Simulation summary

Compound, Symmetry, System, Functional, Remark, Result
CaYSc2Se4, P2/m, "neutral Y interstitial, 32-atom cell, from the pure elements", GGA-PBEsol, "doubtful: the cell, or its vacuum, may be too small for this result", formation energy 3.91 eV
Co2MoSi3, R3m, -, GGA-PBEsol, -, volume 13.2 Å³ per atom
NbS3-I, "P-1, no. 2", "Na_Nb center (site 1 of 2), site fraction 1/8", HSE06+D3(BJ), doubtful: it includes the strain energy of another functional's geometry, substitution energy 2.93 eV
SrPdP, "P-6m2, no. 187", "neutral Pd_i center, 24-atom supercell", r²SCAN, doubtful, density of states within about 0.4 eV of the Fermi level 0.391 states/eV per atom